First-principles data

Q: What does r²SCAN give for a Ga atom (neighbours O at 1.84, 1.87, 1.88 and 1.94 Å; nearest metal Zn at 3.05 Å; 3.89 Å from the defect) at an O vacancy (charge +1; the missing O was bonded to 2 Ga and 1 Zn; nearest metals Ga at 1.8 Å, Ga at 1.8 Å, Zn at 2.1 Å, Zn at 2.9 Å and Zn at 3.6 Å) in a-InGaZnO4 (low density, 5.24 g/cc) (remark: a learned potential made the glass; the structure isn't a minimum in HSE06; this form is never the stable one in HSE06)?
A: The s contribution to the local spin moment in the PAW sphere is 0.005 electrons, the p-orbital spin population in the atom's PAW sphere is 0.004 electrons and the net spin of d character in the atom's projector augmented-wave sphere is 0.001 electrons.

Q: What does HSE06 on r2SCAN geometries give for an H atom (neighbours Ga at 1.59 Å (which has 3 O), Ga at 1.92 Å (5 O); nearest O at 2.46 and 2.57 Å) at an O vacancy holding one H (charge 0; as H on metal; the missing O was bonded to 1 In and 3 Ga; nearest metals Ga at 1.8 Å, Ga at 2.0 Å, Ga at 2.4 Å, In at 2.5 Å and Ga at 3.3 Å) in amorphous oxide with a metal composition of In:Ga:Zn = 1:4:1 (remark: a learned potential made the glass; this form is never the stable one in HSE06)?
A: The s contribution to the local spin moment in the PAW sphere is 0.000 electrons.